Calculated properties

r²SCAN run on intermetallic Cs4PdGa5 [I4mm] finished: hyperbolic window width ΔE = 0.26 eV, chroma √(a*² + b*²) = 5, L* value = 75, redness (a*) = 3, CIELAB yellow-blue coordinate b* = 4, lowest plasma energy ħω_p over all polarisations = 0.68 eV
r²SCAN run on MgCuGa2 [Cmcm] finished: hyperbolic window width ΔE = 0.00 eV, chroma √(a*² + b*²) = 4, L* value = 85, redness (a*) = -1, CIELAB yellow-blue coordinate b* = -4, lowest plasma energy ħω_p over all polarisations = 5.81 eV
r²SCAN+rVV10 run on LiSrBi2Br (lithium strontium bismuth bromide) [Cmcm] finished: hyperbolic window width ΔE = 2.93 eV, chroma √(a*² + b*²) = 11, L* value = 84, redness (a*) = -2, CIELAB yellow-blue coordinate b* = 11, lowest plasma energy ħω_p over all polarisations = 0.39 eV
r²SCAN run on intermetallic CsK3Au3 [P6_3/m] finished: hyperbolic window width ΔE = 0.00 eV, chroma √(a*² + b*²) = 2, L* value = 58, redness (a*) = 1, CIELAB yellow-blue coordinate b* = -2, lowest plasma energy ħω_p over all polarisations = 0.76 eV